Calculated properties

Calculations on the (10-10) facet of hexagonal PrCuCd (space group P-62m) (top layer Pr, then Cu) with r2SCAN meta-GGA yield a shift of the outer Pr atoms toward the vacuum, relative to the slab midplane of -0.17 Å.

Calculations on the (101) facet of orthorhombic Cr3C2 (top layer C, then Cr, Cr and CrC) with r2SCAN meta-GGA yield a shift of the outer C atoms toward the vacuum, relative to the slab midplane of -0.46 Å.

With r2SCAN meta-GGA, we obtain for the (10-10) facet of hexagonal Ti6Si2B (space group P-62m) (top layer Ti, then Si) a shift of the outer Ti atoms toward the vacuum, relative to the slab midplane of -0.20 Å.

Calculations on the (01-18) surface of Hf3NbC4 (space group R-3m) (ending in Hf3NbC4 over Hf3NbC4) with r2SCAN meta-GGA yield a shift of the outer C atoms toward the vacuum, relative to the slab midplane of 0.00 Å, a shift of the outer Hf atoms toward the vacuum, relative to the slab midplane of -0.07 Å and a shift of the outer Nb atoms toward the vacuum, relative to the slab midplane of -0.22 Å.

With r2SCAN meta-GGA, we obtain for the (001) surface of LaP5 (space group P21/m) (ending in La over 2 P) a shift of the outer La atoms toward the vacuum, relative to the slab midplane of -0.99 Å.

With r2SCAN meta-GGA, we obtain for the (001) surface of Ba3Bi2O7 (space group I4/mmm) (ending in O over Ba) a shift of the outer O atoms toward the vacuum, relative to the slab midplane of -0.04 Å.

Calculations on the (101) facet of tetragonal Mg3Au2Sn (space group P4/mmm) (top layer Au, then Mg) with r2SCAN meta-GGA yield a shift of the outer Au atoms toward the vacuum, relative to the slab midplane of -0.15 Å.

Calculations on the (001) facet of tetragonal AlV2O4 (space group I41/amd) (top layer a half-occupied layer of Al, then V2O4) with r2SCAN meta-GGA yield a shift of the outer Al atoms toward the vacuum, relative to the slab midplane of 0.08 Å.